Calculated properties

Q: What does rev-vdW-DF2 give for CoH(PF$_3$)$_4$(ads) on (Co,Si)-terminated CoSi(100) with preadsorbed Co (20.5 nm⁻²) (A = 1.56 nm²) (remark: it may split as it lands)?
A: The net Bader charge on the adsorbate is -0.70 e, the work function change on adsorption is 0.14 eV and the highest harmonic wavenumber of the adsorbate is 1278 cm-1.